{"compound": "KPt3Ga2", "space_group": "P6/mmm", "method": "r2SCAN meta-GGA", "formation enthalpy [eV per atom]": -0.63}
{"compound": "Ca3(PO4)2", "space_group": "R-3m", "experiment": "Ca3(PO4)2 (beta, R3c): formation enthalpy -4120.8 kJ/mol, or -3.2853 eV/atom (298.15 K)", "method": "HSEsol", "formation enthalpy [eV per atom]": -3.08}
{"compound": "Ac2C2N", "space_group": "I41/amd", "method": "r2SCAN+rVV10", "formation enthalpy [eV per atom]": -0.66}
{"compound": "Ga2AlS4", "space_group": "P63/mmc", "method": "r2SCAN+rVV10", "formation enthalpy [eV per atom]": -0.95}
{"compound": "Gd15MnO24", "space_group": "C2", "method": "r2SCAN meta-GGA", "formation enthalpy [eV per atom]": -3.58}
{"compound": "Th3As", "space_group": "Pbcm", "method": "r2SCAN meta-GGA", "formation enthalpy [eV per atom]": -0.64}
{"compound": "HgCdSi2As4", "space_group": "Pc", "method": "r2SCAN meta-GGA", "formation enthalpy [eV per atom]": -0.12}
{"compound": "Sc3Bi2Br2", "space_group": "R-3m", "method": "r2SCAN+D4", "formation enthalpy [eV per atom]": -1.22}
{"compound": "NaTi3O2N2", "space_group": "R-3m", "method": "r2SCAN meta-GGA", "formation enthalpy [eV per atom]": -2.36}
{"compound": "PdCu47Ge6", "space_group": "P1", "method": "r2SCAN meta-GGA", "formation enthalpy [eV per atom]": 0.01}
{"compound": "Ga2(SeO4)3", "space_group": "R-3", "experiment": "Ga2(SeO4)3 (phase not stated): formation enthalpy -472.8 kcal/mol, or -1.206 eV/atom (298 K)", "method": "HSE06 hybrid DFT", "formation enthalpy [eV per atom]": -0.96}
{"compound": "Zn8FeGa3O9N3", "space_group": "P1", "method": "r2SCAN meta-GGA", "formation enthalpy [eV per atom]": -1.33}
{"compound": "Cu2Si2As2SeS", "space_group": "Pm", "method": "r2SCAN meta-GGA", "formation enthalpy [eV per atom]": -0.30}
{"compound": "SrCaNi", "space_group": "Pnma", "method": "r2SCAN meta-GGA", "formation enthalpy [eV per atom]": 0.09}
{"compound": "Ba3PtV4(PO4)8", "space_group": "P1", "method": "r2SCAN+U", "formation enthalpy [eV per atom]": -2.61}
{"compound": "Cu3OCl2", "space_group": "Imm2", "method": "r2SCAN meta-GGA", "formation enthalpy [eV per atom]": -0.59}
{"compound": "Ga11AlO18", "space_group": "P3", "method": "r2SCAN meta-GGA", "formation enthalpy [eV per atom]": -2.17}
{"compound": "ScZr5O6", "space_group": "P-6", "method": "r2SCAN meta-GGA", "formation enthalpy [eV per atom]": -2.96}
{"compound": "Mg2Nb2O7", "space_group": "P1", "system": "no spin", "method": "r2SCANh", "formation enthalpy [eV per atom]": -2.96}
{"compound": "bcc Ag", "method": "r2SCAN meta-GGA", "formation enthalpy [eV per atom]": 0.03}
{"compound": "MoSi7Se8S7Cl", "space_group": "P1", "method": "r2SCAN+rVV10", "formation enthalpy [eV per atom]": -0.58}
{"compound": "Tl2UO4", "space_group": "Pbam", "system": "no spin", "method": "r2SCAN meta-GGA", "formation enthalpy [eV per atom]": -2.25}
{"compound": "Sc2Sn5O13", "space_group": "P-1", "method": "HSE06 hybrid DFT", "formation enthalpy [eV per atom]": -2.17}
{"compound": "Pt5Ga3", "space_group": "Pmma", "method": "r2SCAN meta-GGA", "formation enthalpy [eV per atom]": -0.56}
{"compound": "Sc2Rh3Si2", "space_group": "Ibam", "method": "r2SCAN meta-GGA", "formation enthalpy [eV per atom]": -1.04}
{"compound": "Hg2Cd2TeSe3", "space_group": "C2", "method": "r2SCANh", "formation enthalpy [eV per atom]": -0.51}
{"compound": "TaNClF", "space_group": "C2/m", "method": "r2SCAN+rVV10", "formation enthalpy [eV per atom]": -2.04}
{"compound": "Ba3SrZr2Nb2O12", "space_group": "P-3", "method": "r2SCAN meta-GGA", "formation enthalpy [eV per atom]": -3.24}
{"compound": "tolbachite (CuCl2)", "space_group": "C2/m", "experiment": "formation enthalpy -220.1 kJ/mol (298 K)", "method": "HSE06+D3", "formation enthalpy [eV per atom]": -0.73}
{"compound": "Si3P4", "space_group": "I-42m", "method": "LAK", "formation enthalpy [eV per atom]": -0.14}
{"compound": "TiO2", "space_group": "Pmmn", "experiment": "TiO2 (phase not stated): formation enthalpy -224.6 kcal/mol", "method": "HSE06 hybrid DFT", "formation enthalpy [eV per atom]": -3.14}
{"compound": "Ba10(O2)(PO4)6", "space_group": "P-1", "method": "r2SCAN meta-GGA", "formation enthalpy [eV per atom]": -3.06}